Simulation summary

amorphous In-Ga-Zn oxide (In:Ga:Zn = 4:1:1), O atom (neighbours In at 2.06 Å (which has 5 O), In at 2.07 Å (6 O), In at 2.12 Å (5 O), Zn at 2.48 Å (5 O)), defect-free, quenched sample 4, 1 eV broadening, energy scale calibrated to ZnO's measured peak by r2SCAN with a full core hole (remark: not checked against measurements; a learned potential made the glass) → O K-edge absorption cross section at the 1st of 3 peaks 1.04 Mb, maximum cross-section σ_max of O K-edge absorption peak 2 of 3 0.77 Mb, O K-edge XANES peak cross-section (peak 3 of 3) 0.66 Mb
amorphous In-Ga-Zn-O (In:Ga:Zn = 1:1:4), O atom (neighbours Ga at 1.84 Å (which has 4 O), Zn at 1.94 Å (4 O), Zn at 2.00 Å (4 O), In at 2.41 Å (5 O)), defect-free, melt-quenched sample 3, broadened by 1 eV, energy scale aligned to the experimental peak of ZnO by LAK with a full core hole on r2SCAN geometries (remark: not checked against measurements; a learned potential made the glass) → O K-edge absorption cross section at the 1st of 2 peaks 1.04 Mb, maximum cross-section σ_max of O K-edge absorption peak 2 of 2 0.41 Mb
amorphous In-Zn-O with In:Zn = 1:3, O atom (neighbours In at 2.13 Å (which has 6 O), In at 2.15 Å (6 O), In at 2.16 Å (6 O), Zn at 2.28 Å (3 O); 3.62 Å from the defect) at an O vacancy (charge 0; the missing O was bonded to 1 In and 3 Zn; nearest metals Zn at 1.7 Å, Zn at 1.9 Å, In at 2.2 Å, Zn at 2.4 Å and Zn at 3.1 Å), 1 eV broadening, energies calibrated against the measured ZnO peak by r2SCAN with half a core hole (remark: not checked against measurements; a learned potential made the glass; it may ionize in a larger cell) → O K-edge absorption cross section at the 1st of 3 peaks 1.14 Mb, maximum cross-section σ_max of O K-edge absorption peak 2 of 3 1.02 Mb, O K-edge XANES peak cross-section (peak 3 of 3) 0.91 Mb
amorphous In-Ga oxide (In:Ga = 3:1), O atom (neighbours In at 2.01 Å (which has 4 O), In at 2.08 Å (6 O), In at 2.11 Å (5 O)), defect-free, quenched sample 2, 1 eV broadening, energy scale calibrated to ZnO's measured peak by r2SCAN with a full core hole (remark: not checked against measurements; a learned potential made the glass) → O K-edge absorption cross section at the 1st of 5 peaks 1.00 Mb, maximum cross-section σ_max of O K-edge absorption peak 2 of 5 0.61 Mb, O K-edge XANES peak cross-section (peak 3 of 5) 0.54 Mb, O K-edge NEXAFS peak height (absolute cross section, 4th of 5 peaks) 0.49 Mb, O K-edge NEXAFS peak height (absolute cross section, 5th of 5 peaks) 0.44 Mb
amorphous In-Ga-Zn-O (In:Ga:Zn = 1:3:2), O atom (neighbours Ga at 1.85 Å (which has 4 O), Ga at 1.87 Å (4 O), Zn at 2.14 Å (3 O), Zn at 2.31 Å (4 O); 2.53 Å from the defect) at an O vacancy (charge 0; the missing O was bonded to 1 Ga and 3 Zn; nearest metals Zn at 1.4 Å, Ga at 1.6 Å, Zn at 2.0 Å, Zn at 2.0 Å and Ga at 3.1 Å), 1 eV broadening, energies calibrated against the measured ZnO peak by r2SCAN with a full core hole (remark: not checked against measurements; a learned potential made the glass) → O K-edge absorption cross section at the 1st of 2 peaks 1.41 Mb, maximum cross-section σ_max of O K-edge absorption peak 2 of 2 0.44 Mb
InGaZnO4 in the amorphous phase, O atom (neighbours Zn at 1.94 Å (which has 4 O), Zn at 1.95 Å (4 O), In at 2.11 Å (5 O), Zn at 2.33 Å (5 O)), defect-free, melt-quenched sample 1, broadened by 1 eV, energy scale aligned to the experimental peak of ZnO by r2SCAN with half a core hole (remark: not checked against measurements; a learned potential made the glass) → O K-edge absorption cross section at the 1st of 3 peaks 1.31 Mb, maximum cross-section σ_max of O K-edge absorption peak 2 of 3 0.55 Mb, O K-edge XANES peak cross-section (peak 3 of 3) 0.44 Mb
amorphous In-Ga-Zn-O (In:Ga:Zn = 10:1:1), O atom (neighbours In at 2.11 Å (which has 5 O), In at 2.23 Å (4 O), In at 2.25 Å (5 O), In at 2.34 Å (5 O); 2.09 Å from the defect) at an O vacancy (charge +2; the missing O was bonded to 4 In; nearest metals In at 2.1 Å, In at 2.3 Å, In at 2.7 Å, In at 2.9 Å and In at 3.2 Å), 1 eV broadening, energies calibrated against the measured ZnO peak by LAK with a full core hole on r2SCAN geometries (remark: not checked against measurements; a learned potential made the glass) → O K-edge absorption cross section at the 1st of 4 peaks 1.15 Mb, maximum cross-section σ_max of O K-edge absorption peak 2 of 4 0.58 Mb, O K-edge XANES peak cross-section (peak 3 of 4) 0.61 Mb, O K-edge NEXAFS peak height (absolute cross section, 4th of 4 peaks) 0.44 Mb
amorphous In-Ga-Zn-O (In:Ga:Zn = 2:1:1), O atom (neighbours In at 2.11 Å (which has 5 O), In at 2.12 Å (6 O), In at 2.21 Å (5 O), In at 2.32 Å (6 O)), defect-free, melt-quenched sample 4, broadened by 1 eV, energy scale aligned to the experimental peak of ZnO by LAK with a full core hole on r2SCAN geometries (remark: not checked against measurements; a learned potential made the glass) → O K-edge absorption cross section at the 1st of 2 peaks 1.01 Mb, maximum cross-section σ_max of O K-edge absorption peak 2 of 2 0.71 Mb
amorphous In-Ga-Zn-O (In:Ga:Zn = 1:1:2), O atom (neighbours Ga at 1.83 Å (which has 4 O), Zn at 1.94 Å (4 O), Zn at 1.94 Å (5 O)), defect-free, melt-quenched sample 4, broadened by 1 eV, energy scale aligned to the experimental peak of ZnO by r2SCAN with a full core hole (remark: not checked against measurements; a learned potential made the glass) → O K-edge absorption cross section at the 1st of 3 peaks 1.01 Mb, maximum cross-section σ_max of O K-edge absorption peak 2 of 3 1.02 Mb, O K-edge XANES peak cross-section (peak 3 of 3) 0.81 Mb
amorphous In-Ga-Zn oxide (In:Ga:Zn = 1:2:1), O atom (neighbours Ga at 1.86 Å (which has 5 O), Zn at 1.88 Å (4 O), In at 2.20 Å (5 O); 3.08 Å from the defect) at an O vacancy (charge 0; the missing O was bonded to 3 In; nearest metals In at 1.8 Å, In at 2.0 Å, In at 2.6 Å, Ga at 3.4 Å and Ga at 4.0 Å), 1 eV broadening, energy scale calibrated to ZnO's measured peak by r2SCAN with half a core hole (remark: not checked against measurements; a learned potential made the glass; includes a lasting rearrangement of the glass) → O K-edge absorption cross section at the 1st of 4 peaks 0.75 Mb, maximum cross-section σ_max of O K-edge absorption peak 2 of 4 0.87 Mb, O K-edge XANES peak cross-section (peak 3 of 4) 0.90 Mb, O K-edge NEXAFS peak height (absolute cross section, 4th of 4 peaks) 0.77 Mb
amorphous In-Ga-Zn-O (In:Ga:Zn = 3:1:1), O atom (neighbours Zn at 1.91 Å (which has 4 O), Zn at 2.03 Å (5 O), In at 2.16 Å (6 O), Zn at 2.28 Å (5 O)), defect-free, melt-quenched sample 1, broadened by 1 eV, energy scale aligned to the experimental peak of ZnO by r2SCAN with half a core hole (remark: not checked against measurements; a learned potential made the glass) → O K-edge absorption cross section at the 1st of 5 peaks 1.16 Mb, maximum cross-section σ_max of O K-edge absorption peak 2 of 5 1.00 Mb, O K-edge XANES peak cross-section (peak 3 of 5) 0.67 Mb, O K-edge NEXAFS peak height (absolute cross section, 4th of 5 peaks) 0.57 Mb, O K-edge NEXAFS peak height (absolute cross section, 5th of 5 peaks) 0.48 Mb
amorphous In-Zn-O with In:Zn = 1:1, O atom (neighbours Zn at 2.04 Å (which has 4 O), In at 2.07 Å (5 O), In at 2.14 Å (5 O), In at 2.28 Å (6 O)), defect-free, melt-quenched sample 3, broadened by 1 eV, energy scale aligned to the experimental peak of ZnO by r2SCAN with half a core hole (remark: not checked against measurements; a learned potential made the glass) → O K-edge absorption cross section at the 1st of 2 peaks 1.08 Mb, maximum cross-section σ_max of O K-edge absorption peak 2 of 2 1.00 Mb